Task: estimate the DFT-HSE06 result for the O interstitial near the SiO₂/4H-SiC(112̄0) interface (7.4 Å into the 4H-SiC from interface 2, bonded to 1 C + 2 Si at charge +2, bonded to 4 Si at charge -2) (remark: one site in one model; its depth differs with its charge).
Answer: total spin moment in charge state -2 0.00 μB, d_min of the O atom (bond to Si, q = -2) 1.763 Å and IAO partial charge on O (charge state -2) -0.90 e

Task: estimate the DD-RSH-CAM result for a Bi_Mg center in ordered Mg₀.₇₅Cd₀.₂₅Te in P4̄3m (an ordered alloy).
Answer: ZPL (h⁺ capture at q = 0) 2.17 eV, reorganization energy for hole capture by the q = 0 defect 0.83 eV, avg. phonon energy (h⁺ capture at q = 0) 12 meV, S (Huang–Rhys, lower bound) for h⁺ capture at q = 0 67.7, classical barrier ΔE_b for non-radiative hole capture in the 0 charge state 0.54 eV and peak emission energy E_em for hole capture at charge 0 (if radiative) 1.34 eV